First-principles data

Compound & Space group & System & Functional & Result \\
\hline
hexagonal tungsten germanide (W5Ge3) & P63/mcm, No. 193 & - & PET-OMat-S (machine-learned potential) & lowest optical phonon at the zone centre (negative if imaginary) 45.81 cm⁻¹ \\
tetragonal barium ruthenium tin oxide (Ba2RuSnO6) & P4/mmm, No. 123 & - & MACE-MPA-0 (machine-learned potential) & lowest optical phonon at the zone centre (negative if imaginary) 77.12 cm⁻¹ \\
SrCaZr2O6 & Cmmm & - & SevenNet-0+D3(BJ) (machine-learned potential) & lowest optical phonon at the zone centre (negative if imaginary) -109.3 cm⁻¹ \\
C11b tungsten silicide & - & uniaxial [001] strain of +2%, laterally clamped & PBEsol & lowest optical phonon at the zone centre (negative if imaginary) 257.9 cm⁻¹ \\
tetragonal BrClCs2 & P4/mmm, No. 123 & (001) in-plane biaxial strain of +3.6% & LDA & lowest optical phonon at the zone centre (negative if imaginary) 34.99 cm⁻¹ \\
AlAu & R-3m & - & LDA & lowest optical phonon at the zone centre (negative if imaginary) 161.5 cm⁻¹ \\
orthorhombic niobium vanadium oxide (NbV3O8) & Cmmm, No. 65 & - & SevenNet-l3i5 (machine-learned potential) & lowest optical phonon at the zone centre (negative if imaginary) -73.41 cm⁻¹ \\
MgAl3B8 & Pmmm & +3.6% biaxial strain in the (001) plane, other dimensions held & PBEsol & lowest optical phonon at the zone centre (negative if imaginary) 180.5 cm⁻¹ \\
orthorhombic Al4AsP2Sb & Pmm2, No. 25 & - & PBEsol & lowest optical phonon at the zone centre (negative if imaginary) 67.16 cm⁻¹ \\
SiTi & Fm-3m & -1.5% biaxial strain in the (001) plane, other dimensions held & PBEsol & lowest optical phonon at the zone centre (negative if imaginary) 408.3 cm⁻¹ \\
HfGa & P-6m2 & - & PBE & lowest optical phonon at the zone centre (negative if imaginary) 88.98 cm⁻¹ \\
NiAs-type PtBi & P63/mmc & - & PET-OMAD-S (machine-learned potential) & lowest optical phonon at the zone centre (negative if imaginary) 63.02 cm⁻¹ \\
Li2CaGeO4 & I-42m & - & PBEsol & lowest optical phonon at the zone centre (negative if imaginary) 182.7 cm⁻¹; mean electronic relative permittivity 3.377 \\
hexagonal close-packed zirconium & - & - & PBEsol & lowest optical phonon at the zone centre (negative if imaginary) 66.37 cm⁻¹ \\
CuAu-ordered GaInSb2 & - & (001) in-plane biaxial strain of +1% & PET-OMAD-S+D3(BJ) (machine-learned potential) & lowest optical phonon at the zone centre (negative if imaginary) 39.05 cm⁻¹ \\
monoclinic hafnium zirconium sulfide (HfZrS4) & P2/m, No. 10 & (100) in-plane biaxial strain of +2% & PBE+D3(BJ) & lowest optical phonon at the zone centre (negative if imaginary) 59.76 cm⁻¹ \\
tetragonal strontium hafnium oxide (SrHfO3) & P4/mbm, No. 127 & (110) in-plane biaxial strain of -3% & PBEsol & lowest optical phonon at the zone centre (negative if imaginary) -81.26 cm⁻¹ \\
ZrNbHf2Si4 & Pmmm & - & PET-OMat-S (machine-learned potential) & lowest optical phonon at the zone centre (negative if imaginary) -58.82 cm⁻¹ \\
orthorhombic BaO6SnSrTi & Pmmm, No. 47 & - & PBE & lowest optical phonon at the zone centre (negative if imaginary) -261.2 cm⁻¹ \\
rhombohedral calcium nitride chloride (Ca2NCl) & R-3m, No. 166 & uniaxial [0001] strain of -3%, laterally clamped & PBEsol & lowest optical phonon at the zone centre (negative if imaginary) 149.5 cm⁻¹; mean electronic relative permittivity 4.836 \\
trigonal titanium(IV) sulfide (TiS2) & P-3m1, No. 164 & (0001) in-plane biaxial strain of +2.4% & PBE+D3(BJ) & lowest optical phonon at the zone centre (negative if imaginary) 141.1 cm⁻¹ \\
L12 Pd3Sc & - & - & r2SCAN & lowest optical phonon at the zone centre (negative if imaginary) 133.6 cm⁻¹ \\
monoclinic molybdenum iridium germanide (MoIrGe2) & P21, No. 4 & - & PET-OMAD-S (machine-learned potential) & lowest optical phonon at the zone centre (negative if imaginary) 84.31 cm⁻¹ \\
tetragonal ThFe4Al8 intermetallic & I4/mmm, No. 139 & - & PET-OMat-S (machine-learned potential) & lowest optical phonon at the zone centre (negative if imaginary) 106.6 cm⁻¹ \\
trigonal gallium aluminum phosphide (GaAlP2) & P3m1, No. 156 & under an applied pressure of 1.5 GPa & GFN1-xTB (tight binding) & lowest optical phonon at the zone centre (negative if imaginary) 80.61 cm⁻¹ \\
cubic BaLiNbO6Ti & F-43m, No. 216 & - & MACE-MPA-0+D3(BJ) (machine-learned potential) & lowest optical phonon at the zone centre (negative if imaginary) -239.1 cm⁻¹ \\
ZrTeO4 & Cmmm & - & SevenNet-l3i5 (machine-learned potential) & lowest optical phonon at the zone centre (negative if imaginary) -311.3 cm⁻¹ \\
hexagonal LiRh intermetallic & P-6m2, No. 187 & (0001) in-plane biaxial strain of -1% & LDA & lowest optical phonon at the zone centre (negative if imaginary) 189.9 cm⁻¹ \\
tetragonal GeSeSnTe & P4/mmm, No. 123 & - & PET-OMat-S (machine-learned potential) & lowest optical phonon at the zone centre (negative if imaginary) -123.0 cm⁻¹ \\
HgZnSTe & P3m1 & at 4.5 GPa & PBEsol & lowest optical phonon at the zone centre (negative if imaginary) -33.96 cm⁻¹ \\
orthorhombic BrFN2Ti2 & Pmm2, No. 25 & - & LDA & lowest optical phonon at the zone centre (negative if imaginary) -144.8 cm⁻¹ \\
β-indium(II) selenide & - & (0001) in-plane biaxial strain of +1% & MACE-MPA-0+D3(BJ) (machine-learned potential) & lowest optical phonon at the zone centre (negative if imaginary) 16.79 cm⁻¹ \\